First-principles data

LAK run on Mo2Ti in P4/nmm finished: density of states within about 0.2 eV of the Fermi level = 0.921 states/eV per atom
r2SCAN run on In3Sb2 in P-3m1 finished: density of states within about 0.2 eV of the Fermi level = 0.334 states/eV per atom
vdW-DF-C09 run on AlGa2LaSb4 in C2/m finished: density of states within about 0.2 eV of the Fermi level = 0.534 states/eV per atom
r2SCAN run on WV3Si2 in Fmm2, with the lattice vectors of Ta3WSi2 finished: density of states within about 0.2 eV of the Fermi level = 1.021 states/eV per atom, Drude plasma energy (mean over directions) = 2.909 eV, resistivity times mean free path, ρλ (mean over directions) = 14.15 10⁻¹⁶ Ω m²
HSE06 run on RbK3N4F2 in Cm, at 10 GPa finished: density of states within about 0.2 eV of the Fermi level = 0.294 states/eV per atom
r2SCAN-L run on full-Heusler Ru2VSi, external pressure of 7.5 GPa (remark: not the ground state) finished: density of states within about 0.2 eV of the Fermi level = 0.608 states/eV per atom, mean Fermi velocity = 1.983 10⁵ m/s, spin polarisation near the Fermi level = 94.90 %, largest spin moment on one atom = 0.958 μB
AM05 run on BiSr2H2 in I4/mmm, with the lattice vectors of Sr2BiF2 finished: density of states within about 0.2 eV of the Fermi level = 0.159 states/eV per atom
PBEsol run on PdLa2Si in Amm2, with the lattice vectors of La2CuSi finished: density of states within about 0.2 eV of the Fermi level = 0.818 states/eV per atom, mean Fermi velocity = 2.398 10⁵ m/s, Drude plasma energy (mean over directions) = 2.320 eV, resistivity times mean free path, ρλ (mean over directions) = 27.17 10⁻¹⁶ Ω m²
r2SCAN run on SnLa3C in Imm2, with the lattice vectors of La3SnO finished: density of states within about 0.2 eV of the Fermi level = 0.681 states/eV per atom
SOGGA11 run on Ti2NbHfC4 in Pmm2 finished: density of states within about 0.2 eV of the Fermi level = 0.243 states/eV per atom
WC run on Ta2CuSb3 in P-4m2, with the lattice vectors of CuZr2Sb3 finished: density of states within about 0.2 eV of the Fermi level = 0.615 states/eV per atom
revTPSS run on Nb3Ti in Fm-3m finished: density of states within about 0.2 eV of the Fermi level = 1.841 states/eV per atom, mean Fermi velocity = 4.024 10⁵ m/s
optB88-vdW run on GaInFeMn in Pmmm, -2% (010) biaxial strain finished: density of states within about 0.2 eV of the Fermi level = 0.695 states/eV per atom, mean Fermi velocity = 3.569 10⁵ m/s, spin polarisation near the Fermi level = -44.89 %, largest spin moment on one atom = 2.766 μB, energy relative to the unstrained cell = 8.939 meV/atom, mean in-plane stress, positive in tension = -4.961 GPa
LDA run on HgTe in P63/mmc, on the lattice of PbTe finished: density of states within about 0.2 eV of the Fermi level = 0.678 states/eV per atom, mean Fermi velocity = 4.573 10⁵ m/s
LDA run on Cu4TiAgPt4 in Pmmm, external pressure of 5 GPa finished: density of states within about 0.2 eV of the Fermi level = 0.505 states/eV per atom
r2SCAN run on B2 HfCo, with the lattice vectors of CoIn finished: density of states within about 0.2 eV of the Fermi level = 0.409 states/eV per atom, mean Fermi velocity = 5.919 10⁵ m/s, spin polarisation near the Fermi level = 62.88 %, largest spin moment on one atom = 1.341 μB